Calculated properties

At the r²SCAN on r²SCAN+rVV10 geometries level, a surface N atom (bonded to N and Si; 0.6 Å above the adsorbate-free surface's top heavy atom) beside reacted O3 (split into O (on Si) and O2 (on N and Si)) on adsorbate-free β-Si₃N₄(0001) (coverage 0.67 per nm²) (remark: the surface is metastable, as it has a lower form; other products may be lower) shows a N Bader charge (ground state) of -0.65 e.